{"formula": "W2IrPtNi2", "sg": "P4mm", "case": "on the lattice of W2CoPtNi2", "xc": "HLE17", "remark": "doubtful", "near-Fermi-level density of states (DOS, window half-width ≈ 0.2 eV) [states/eV per atom]": 0.935}
{"formula": "ZnSnGePAs", "sg": "P1", "xc": "DFT (PBEsol)", "near-Fermi-level density of states (DOS, window half-width ≈ 0.2 eV) [states/eV per atom]": 0.035, "Hill-averaged shear modulus G_H [GPa]": 35.88, "polycrystalline Young's modulus (Hill) [GPa]": 90.92, "Voigt-Reuss-Hill Poisson ratio ν_VRH": 0.267, "polycrystalline longitudinal sound velocity [km s⁻¹]": 4.484, "transverse elastic wave velocity in the polycrystal [km s⁻¹]": 2.529}
{"formula": "Sn₂ZrS₄Te₂", "sg": "P3̄m1", "case": "at 4 GPa", "xc": "rev-vdW-DF2", "near-Fermi-level density of states (DOS, window half-width ≈ 0.2 eV) [states/eV per atom]": 0.394}
{"formula": "TiNi₃", "sg": "Pmmn", "xc": "BEEF-vdW", "near-Fermi-level density of states (DOS, window half-width ≈ 0.2 eV) [states/eV per atom]": 0.544, "total energy with respect to the P63/mmc structure [meV/atom]": 49.89}